Computed values

compound  symmetry  case  functional  result
W2TiMoSe8  Pmm2  at 0.5 GPa  rev-vdW-DF2  cell volume per atom 21.0 A^3/atom
Au1 Rb1  Pm-3m, no. 221  (001) in-plane biaxial strain of +2.25%, no out-of-plane cell relaxation  PBE  static ε_r 10.7